{"compound": "rutile TiO2", "space_group": "P4_2/mnm", "system": "Al substituting for Ti (Al_Ti), net spin 2 μB at charge +1 and 1 μB at charge 0", "method": "DD-r2SCAN + one-dimensional multiphonon theory with HSE06 coupling", "remark": "the carrier changes its orbital on the way; depends on the cell's size; from an extrapolated curve; other routes probably dominate; such values missed their lab check badly, and real capture can be far faster", "electron-capture cross section of the +1 charge state at 300 K, direct multiphonon process [cm²]": 1.4e-24}
{"compound": "amorphous oxide of In and Ga in the atomic ratio 3:1", "system": "O atom (bonded to 3 In and 1 Ga; 2.78 Å from the defect) at interstitial H (charge +1; as a hydroxyl; nearest metals Ga at 2.4 Å, In at 2.6 Å, In at 2.7 Å, In at 2.9 Å and In at 3.1 Å)", "method": "HSE06 on r2SCAN geometries", "remark": "such values missed their lab check; a learned potential made the glass", "¹⁷O quadrupolar coupling constant C_Q [MHz]": -2.95}
{"compound": "reaction Ti(CH3)(NH3)Cp2* → Ti(NH3)Cp2* + CH3* on N/Ti-terminated TiN(100)", "method": "harmonic transition-state theory on rev-vdW-DF2", "remark": "this method missed its lab check on barriers; only an estimate, as no saddle converged", "log10 of the forward rate constant in s⁻¹ at 200 °C": 7.3, "log10 of the forward rate constant in s⁻¹ at 300 °C": 8.4, "log10 of the forward rate constant in s⁻¹ at 400 °C": 9.1, "log10(k_rev/s⁻¹) at 300 °C, per site at unit coverages": 6.5}
{"compound": "rutile GeO2", "space_group": "P4_2/mnm", "system": "Zn substituting for Ge (Zn_Ge), charge -1, spin 1/2, about D2h symmetry, nucleus: Ge with 6 O at 1.87 to 1.92 Å, 3.42 Å from the atom with the most spin, mean of 4 alike", "method": "HSE06 hybrid DFT", "remark": "the isotropic part lacks core polarization", "smallest-magnitude principal value of the ⁷³Ge hyperfine tensor [MHz]": 4.35, "⁷³Ge principal hyperfine coupling constant of intermediate magnitude [MHz]": 4.85, "⁷³Ge A-tensor eigenvalue of largest magnitude [MHz]": 4.90}
{"compound": "reaction Zr(MeCp)* + H* → Zr* + MeCpH* on Si-terminated ZrSi2(021) (axes c < a < b)", "system": "MeCpH: 1-methylcyclopentadiene", "method": "RPBE//rev-vdW-DF2", "remark": "the path's real top is probably higher; only an estimate, as no saddle converged", "activation energy E_a (reference: reactants adsorbed separately) [eV]": 2.50}
{"compound": "Co2Si", "space_group": "Pnma", "system": "randomly placed Si vacancies, 6.2 per 100 lattice sites, or 19% of the Si sites, begun with parallel moments", "method": "DFT (PBEsol)", "remark": "not fully relaxed", "mass density [g cm⁻³]": 7.86, "volume change relative to the perfect crystal with the same number of lattice sites (uncertainty at least 0.5 percentage points) [%]": -3.1}
{"compound": "non-crystalline SiO2 with Si-CH3 groups at 4.1 per nm²", "system": "one impact of a neutral 25 eV H atom, incident along the normal, on a line that passes 0.98 Å from H 1.2 Å above the top and 1.54 Å from H 1.4 Å above the top, slab at 0 K", "method": "r2SCAN molecular dynamics", "remark": "not checked against measurements; the slab is thin for this impact; one trajectory, not a mean; a learned potential made the glass", "N_broken (slab bonds, final)": 0.00}
{"compound": "GaSb", "space_group": "F-43m", "system": "primary knock-on antimony atom, bonded to 4 Ga, 144-atom cell at 0 K, kicked about 3° off [110], 33° from pointing at a bonded neighbour, on a line that passes 0.2 Å from the Sb atom 4.3 Å ahead, one trajectory after a recoil of 15.7 eV", "method": "PBEsol on r2SCAN geometries", "remark": "not checked against measurements", "stored energy of the relaxed damage [eV]": 2.85}